W6 adsorbed on the fluorinated α-Al2O3(0001) surface with 15.3 bridging F atoms per nm² (lowest-energy structure found, unreacted with the surface) was studied in r2SCAN+rVV10 (remark: this method missed its lab check; rests on an intact structure that is metastable against reacting with the surface), where its −E_form per atom of the adsorbed cluster, relative to isolated adatoms (positive = stable) equals 4.15 eV, its formation energy per metal atom (reference: bulk metal) equals 4.04 eV, its per-atom atomization energy of the supported cluster, to free atoms and the bare surface equals 4.31 eV, its energy cost of dividing into two surface-bound clusters with 4 and 2 atoms equals 7.88 eV and its energy cost of dividing into two surface-bound clusters with 3 and 3 atoms equals 8.67 eV.
A Ga atom (with a share of the trapped electrons; neighbours O at 1.89, 1.91 and 1.95 Å; nearest metal Ga at 2.57 Å; 1.49 Å from the defect) at an O vacancy (charge 0; the missing O was bonded to 1 In and 2 Ga; nearest metals Ga at 1.5 Å, Ga at 1.7 Å, In at 2.4 Å, In at 3.2 Å and Ga at 3.6 Å) in a-InGaZnO4 cooled at a rate of 3 × 10¹² K/s was studied in r2SCAN ΔSCF (remark: not checked against measurements; a learned potential made the glass), where its Ga 2p core-level shift (CLS) from the mean Ga binding energy in the pristine film equals 0.09 eV.
the gas-phase reaction SnH3(NEt2) → SnH4 + EtN=CHMe was studied in transition-state theory on CCSD(T)//PBE0-D3(BJ) (remark: not checked against measurements), where its log10[k∞(200 °C)/s⁻¹] equals -15.0, its log10[k∞(300 °C)/s⁻¹] equals -10.0 and its log10[k∞(400 °C)/s⁻¹] equals -6.5.
EtSH adsorbed on amorphous SiO2 with 4.1 Si-CH3 per nm² (coverage 0.69 per nm², intact) was studied in RPA@PBEsol//r2SCAN+rVV10 (remark: not checked against measurements; one small patch, and a learned potential made the glass), where its adsorption energy, defined as E(adsorbate/surface) − E(surface) − E(free adsorbate) equals -0.39 eV.
Within r2SCAN+rVV10, (Zn, Hf)-codoped AlN in the rocksalt structure (8.33% and 8.33% of cation sites, respectively) (fully relaxed, single Al40Zn4Hf4N48 SQS) (remark: this method missed its lab check) is found to have an energy relative to the wurtzite phase of 285.4 meV per formula unit.
A Cl atom (bonded to Al and 2 Ru of the surface) of reacted AlMe2Cl (split into C2H6Al (on Ru) and Cl (on Al and Ru)) on bare RuAl (110) substrate (adsorbate coverage of 1.00 per nm²) was studied in RPBE ΔSCF on r2SCAN+rVV10 geometries (remark: its lab check passed, but had no case like this; other products may be lower), where its binding energy Eb of the chlorine 2p3/2 level with respect to the Fermi energy after calibration to one experimental line equals 198.90 eV.
the second reaction intermediate for Si–N bond cleavage by HF in the silicon nitride cluster model Si(NH2)(OH)2-NHSiH3 in aqueous solution (3 further explicit waters, etchant at 1 mol/L, associative path; at this point: adduct) was studied in B3LYP-D4/C-PCM, where its Si-N bond distance (bond to the leaving group) equals 1.951 Å, its new-bond length d(Si–F) equals 1.649 Å and its angle between the newly formed bond and the leaving-group bond equals 87 degrees.
Within RPBE//rev-vdW-DF2, the F-transfer step from adsorbed CF2O to the Rh(211) surface, CF2O* → CFO* + F* (remark: not checked against measurements) is found to have a reaction energy relative to isolated adsorbed species, without coadsorbate interactions of -1.20 eV.
gaseous triplet CuH2I was studied in ωB97X-D3(BJ) (remark: a species has a lower, rearranged form; a species is a high-lying triplet, not what would really form), where its total dipole moment equals 0.76 D.
Within r2SCAN+rVV10, Ru at the CSL interface of Cu(111) with two graphene layers (most stable site, one solute atom per 0.66 nm², matched at 12:13 surface cells, rotated by 16.1°, graphene strained by -1.5% and -1.5%) (remark: an idealized interface, with no sites tried inside the graphene) is found to have a smallest Ru-Cu spacing around the Ru solute of 2.51 Å, a Bader charge of the Ru solute of -0.22 e, an atomic magnetic moment of the Ru solute, Hirshfeld partitioning of 0.00 μB and a Voronoi atomic volume of segregated Ru of 11.6 Å^3.
Within r2SCAN-D4//ωB97X-D3(BJ), the polar dissociation of an isolated Si2H5 molecule to SiH3SiH⁺ and H⁻ by electron impact (remark: not checked against measurements) is found to have a 0 K thermochemical limit for the reaction of 10.70 eV.
A C atom (bonded to 3 H, and to Si of the surface) of intact adsorbed InMe3 on bare β-Si3N4(0001) (coverage 0.67 per nm²) was studied in HSE06 ΔSCF on r2SCAN+rVV10 geometries (remark: not checked against measurements; the surface is metastable, as it has a lower form; partly dissociated, with a bond stretched by over 18%; at best metastable, as a reacted form is lower), where its C 1s core-electron binding energy shift (ΔCEBE) from C attached to 3 H and one In in gaseous Me3In equals 0.32 eV.
Within r2SCAN+rVV10, the reaction Mo(PhEt)2 → Mo(PhEt)* + PhEt* (Mo(PhEt)2 = bis(ethylbenzene)molybdenum) at a full inhibitor layer of bis(dimethylamino)dimethylsilane (bound by SiMe2(NMe2)2 → SiC4H12N* + C2H6N*; 1.1 per nm²), less one molecule per cell, on clean (100) surface of TiN (supercell area of 1.78 nm²) (remark: not checked against measurements; a structure isn't fully relaxed; from a constrained structure, not a true saddle) is found to have an ETS relative to the separated reactants of -1.15 eV and an inhibitor-induced shift in transition-state energy (inhibited minus uninhibited surface, each at its best site) of -1.13 eV.
Within r2SCAN on HSE06 geometries, Si on In's site next to interstitial O in bixbyite In2O3 (space group Ia-3) (charge 0, spin 1/2, on the In site with 6 O at a mean 2.19 Å, about C1 symmetry, nucleus: In with 6 O at 2.07 to 2.28 Å, 2.07 Å from the atom with the most spin) (remark: this charge is never the stable one; the isotropic part lacks core polarization) is found to have an indium-115 isotropic HFC constant of -102 MHz and an anisotropic ¹¹⁵In hyperfine interaction constant b (A∥ = a + 2b) of -2.53 MHz.
Within r2SCAN+rVV10, ZrO2:(Mg,Mo) in the polar Pca2₁ phase, on 3.12% and 3.12% of cation sites respectively (fully relaxed, single Zr30MgMoO64 SQS) is found to have a ρ of 5.965 g cm⁻³ and an effective infrared-active mode frequency of 297 cm^-1.
Within ωB97X-D3(BJ), the reactant complex of the gas-phase oxidative addition Mo(CH2CHCH2)Cp(CO) + Si2H6 → Mo(CH2CHCH2)(SiH3)2Cp(CO) (singlet) is found to have a length of the Si-Si bond cleaved in the reaction of 2.35 Å, a Mayer BO for the Si-Si bond that undergoes cleavage of 0.93, a Mo–Si bond length (shorter bond formed by the reaction) of 2.54 Å, a Mo-Si Mayer index, shorter of the reaction's new bonds of 0.70, a Mo–Si bond length (longer bond formed by the reaction) of 4.11 Å and a molybdenum–silicon Mayer bond order for the longer bond formed during the reaction of 0.03.
Within HSE06 on r2SCAN geometries, an extra Cd atom in fluorosilicate glass (SiOF) with 7% F (net charge +1, Fermi energy at midgap, cell average over ground-state sites) (remark: not checked against measurements; the glass is a bond-switching model) is found to have a solution energy relative to a free cadmium atom of 0.63 eV.
the surface reaction Ru(cyclo[CCHCHCHCH])_ads → Ru_ads + cyclo[CCHCHCHCH]_ads on Ru(10-15) was studied in harmonic transition-state theory on rev-vdW-DF2 (remark: this method missed its lab check on barriers), where its base-10 logarithm of the forward reaction rate constant in s⁻¹ at 200 °C equals 3.1, its base-10 logarithm of the forward reaction rate constant in s⁻¹ at 300 °C equals 4.8, its base-10 logarithm of the forward reaction rate constant in s⁻¹ at 400 °C equals 6.0 and its log10 of the reverse rate constant in s⁻¹ at 300 °C, per site at unit coverages equals 3.9.
Within DFT-r2SCAN, cleavage through a sheet of Mn on Al sites in the (111) plane of Al (space group Fm-3m) (3.63 Mn per nm² or 1 per 4 primitive cells of the plane, neutral cell, cut between atomic planes 2.30 Å apart) (remark: this method missed its lab check) is found to have a change in relaxed cleavage energy per manganese atom (energy of segregation from the crystal to the cleaved surface, negative means embrittlement) of 0.14 eV and a relaxed (W_sep − W_sep,pure)/W_sep,pure of 4.3 %.
Within r2SCAN+rVV10//rev-vdW-DF2, the surface reaction SiH3OC(CH3)(CHC(CH3)(O))_ads → acac_ads + SiH3_ads on Ni(111) (acac: acetylacetonate) (remark: the same calculation in rev-vdW-DF2 missed its lab check; a lower, chelated state may have been missed; the path may rise further; it probably has a faster way to split; only an estimate, as no saddle converged) is found to have a transition-state energy relative to the adsorbed reactant of 0.12 eV.
Within r2SCAN ΔSCF on r2SCAN+rVV10 geometries, a Si atom (bonded to 2 H and N, and to Ni of the surface) of intact adsorbed trisilylamine on pristine (010) facet of Pnma NiSi (smallest lattice constant b) (adsorbate coverage of 0.89 per nm²) (remark: not checked against measurements; the thin slab distorts; the surface is metastable, as it has a lower form; partly dissociated, with a bond stretched by over 18%; at best metastable, as a reacted form is lower) is found to have a Si 2p3/2 XPS chemical shift vs. Si bonded to 3 H and N in the free SiH3(NSi2H6) molecule, corrected by adding the work function of the surface without the adsorbate of -1.81 eV, an initial-state part of the Si 2p3/2 shift (relative to Si bonded to 3 H and N in gaseous SiH3(NSi2H6), after adding the adsorbate-free surface's work function) of 1.20 eV and a final-state (screening) part of the Si 2p3/2 shift (relative to Si bonded to 3 H and N in gaseous SiH3(NSi2H6), after adding the adsorbate-free surface's work function) of -3.01 eV.
SiHCl3 adsorbed on bare θ-TaN(0001), ending in Ta (intact molecule, surface coverage 1.12 nm^-2) was studied in r2SCAN+rVV10 (remark: the surface is metastable, as it has a lower form; at best metastable, as a reacted form is lower in r2SCAN+rVV10), where its min. d(Cl–Ta), adsorbate Cl to surface Ta equals 2.74 Å, its largest-magnitude change in Si-Cl bond length on adsorption (signed) equals 0.019 Å and its largest-magnitude change in Si-H bond length on adsorption (signed) equals 0.006 Å.
Within scalar-relativistic ωB97M-V, a neutral Mn atom interacting with a neutral Kr atom in vacuum (spin treatment: unrestricted, state: lowest found) (remark: unlike r2SCAN's) is found to have a net number of unpaired electrons at 0.35 Å of 1 and a net number of unpaired electrons at 1.6 Å of 3.
Within DD-RSH-CAM, Re incorporated on the C sublattice in β-SiC (remark: a further charge may be stable) is found to have a maximum stable charge state of 3 e and a lower limit of the stable charge states of 0.00 e.
Within DFT-r2SCAN, a Zn atom (bonded to 4 O; to 5 O without the defect; 2.81 Å from the defect) at interstitial H (charge -1; as H on metal; nearest metals Ga at 1.7 Å, In at 2.1 Å, In at 2.4 Å, Zn at 2.8 Å and In at 3.0 Å) in amorphous mixed oxide of indium, gallium and zinc in the atomic proportions 1:2:1 (remark: not checked against measurements; a learned potential made the glass; usually not the lowest form at this charge; includes a lasting rearrangement of the glass; without the cell's charged background, about 0.2 eV higher per unit of positive charge; with the core hole its sign may differ) is found to have an initial-state Zn 1s binding energy relative to the average for zinc in the defect-free film of 0.19 eV and an initial-state zinc 1s core-electron binding energy minus that of the same atom without the defect of 0.33 eV.
The reaction O-H* + HfCp(NMe2)3 → O-Hf(C5H5)(NMe2)2* + HNMe2 (HfCp(NMe2)3 = (cyclopentadienyl)tris(dimethylamido)hafnium) at a full inhibitor layer of trichloro(propyl)silane (bound by Si(nPr)Cl3 + H* → SiC3H7Cl2* + HCl; 2.5 per nm²), less one molecule per cell, on amorphous HfO2 with 6.7 OH per nm² (1.19 nm² cell) was studied in optB88-vdW//r2SCAN+rVV10 (remark: not checked against measurements; a surface atom is drawn up, over an unknown barrier; from a constrained structure, not a true saddle; one patch of a glass that a learned potential made; the top may be a constrained point on the way into the layer), where its ETS relative to the separated reactants equals 0.00 eV and its inhibitor-induced shift in transition-state energy (inhibited minus uninhibited surface, each at its best site) equals 1.74 eV.
The bound O–vacancy pair, with the vacancy on the Ir site, in IrSi (space group Pnma) was studied in r2SCAN+rVV10 on rescaled r2SCAN geometries (remark: not checked against measurements), where its log₁₀(N_vac/N_host) for a trapped O fraction of 0.5 at T = 100 °C equals -32.6, its log₁₀(N_vac/N_host) for a trapped O fraction of 0.5 at T = 400 °C equals -18.0 and its log₁₀(N_vac/N_host) for a trapped O fraction of 0.5 at T = 800 °C equals -11.2.
Within B2GP-PLYP-D3(BJ)//ωB97X-D3(BJ), gaseous Zn(SiMe3) (name: (trimethylsilyl)zinc) (remark: not checked against measurements) is found to have an IP_vert of 6.21 eV, an adiabatic ionisation energy of 5.87 eV, a vertical EA of 0.49 eV, an adiabatic electron affinity of 0.78 eV and a vertical electron detachment energy of the anion of 1.01 eV.
Within rev-vdW-DF2 on r2SCAN+rVV10 geometries, the reaction Si-C + H2 → Si-H + H-C of one molecule with one Si-C bond in hydrogenated a-SiCN containing 39 atom % H (Si36N22C28H54 supercell) (min. found across such bonds) (remark: barely checked against measurements; the glass is a bond-switching model; probably about 0.2 eV too low, to judge by coupled cluster on molecules) is found to have a reaction barrier measured from the free molecule and the empty glass of 1.82 eV.
Within DFT-r2SCAN, IrZr (space group Cmcm) is found to have a length of lattice vector a of 3.4119 Å, a b lattice parameter of 19.7281 Å and a lattice parameter c of 4.3497 Å.
Within DFT-PBEsol, the band of the Si-H stretch of SiH2 bonded to two Si (the lower in wavenumber of 2 such; one mode per cell) at the reacting site before the step Cl* + H* → HCl(g) (with both atoms from the first of two neighbouring top atoms that aren't dimerised (SiH-Cl and SiH-H); each site atom also has an outer H) on otherwise H-covered Si(001)-2×1 (2.4 nm² cell) (remark: not checked against measurements; rough, from few k-points) is found to have a sum of the two in-plane components of the infrared intensity per cell of 150 km/mol.
Y2ReC2 (space group Pnma) (r2SCAN structure, axes b < a < c) was studied in DFT-r2SCAN, where its product of bulk resistivity and electron mean free path for current along a, with constant mean free path equals 19.4 ×10⁻¹⁶ Ω m², its ρ₀λ product along b (constant mean free path approximation) equals 28.4 ×10⁻¹⁶ Ω m², its product of bulk resistivity and electron mean free path for current along c, with constant mean free path equals 34.4 ×10⁻¹⁶ Ω m² and its resistivity × mean free path (constant MFP, based on direction-averaged conductivity) equals 25.9 ×10⁻¹⁶ Ω m².